1. Pd single atom + V_S(top) + V_S(bottom), same column, in free-standing 1H-TaS2 monolayer: RPBE on rev-vdW-DF2 geometries (remark: not checked against measurements; leaving the opening costs more) penetration barrier through the sheet from the landing site 1.48 eV
2. clean NiSi(010) (Pnma setting, b the shortest axis), Si atom (in FSi; bonded to F, and to Ni and 2 Si of the surface) of reacted SiF2 (split into FSi (on Ni and Si) and F (on Si)), surface concentration Γ = 0.89 nm⁻²: r²SCAN+rVV10 (remark: the thin slab distorts; the surface is metastable, as it has a lower form; other products may be lower) d(Si–F) 1.60 angstrom, r(Si_ads–Ni_surf) 2.34 angstrom, shortest bond length Si-Si (to the surface) 2.38 Å, longest bond length Si-Si (to the surface) 2.41 Å, vertical distance above the highest heavy atom of the adsorbate-free surface 1.2 angstrom
3. OH-terminated amorphous SiO2 (4.1 OH nm⁻²), Ga atom (in a molecule with no bond to the surface; bonded to 3 C) of intact adsorbed GaMe3, surface concentration Γ = 0.69 nm⁻²: r²SCAN on r²SCAN+rVV10 geometries (remark: one small patch, and a learned potential made the glass; the surface is metastable, as it has a lower form) initial-state Bader charge of Ga (no core hole) 1.32 e, Ga Bader charge (core-hole state, incl. hole charge) 1.60 e, adsorbate's uptake of Bader electrons in response to core ionisation (overstates the charge transfer) 0.11
4. the reactant complex of the gas-phase reaction Ru(acac)2(CO) + SiH3OH → RuH(OSiH3)(acac)2(CO), singlet; second reactant: a molecular model of a lone silanol, in its smallest model; surface modeled: silica; acac: acetylacetonate: ωB97X-D3(BJ) r(H–O) of the scissile bond 0.97 angstrom, Mayer bond order of the H–O bond broken in the reaction 0.91, Ru-H bond distance (bond that forms during the reaction) 2.98 angstrom, bond order (Mayer) of the Ru–H bond formed on going from reactants to products 0.00, Ru-O bond distance (bond that forms during the reaction) 3.29 angstrom, bond order (Mayer) of the Ru–O bond formed on going from reactants to products 0.00